Simulation summary

Lu2Zr4Ga3N3 [Cmcm], (310) surface
functional: r2SCAN meta-GGA
work function φ: 3.6 eV

ZrTa2C2 [Immm], (011) surface
functional: r2SCAN meta-GGA
work function φ: 3.9 eV

Mg2TaIr2 [I4/mmm], (001) surface
functional: r2SCAN meta-GGA
work function φ: 3.4 eV

Er2RuIr [P4/mmm], (110) surface
functional: r2SCAN meta-GGA
work function φ: 3.9 eV

TaNiB [Pnma], (112) surface, spin polarisation off
functional: r2SCAN meta-GGA
work function φ: 4.6 eV

NbW9 [R-3m], (11-23) surface
functional: r2SCAN meta-GGA
work function φ: 4.3 eV

Ir4Be3Si [I4/mmm], (100) surface
functional: r2SCAN meta-GGA
work function φ: 5.2 eV

ErIrB4 [Pbam], (041) surface
functional: r2SCAN meta-GGA
work function φ: 4.2 eV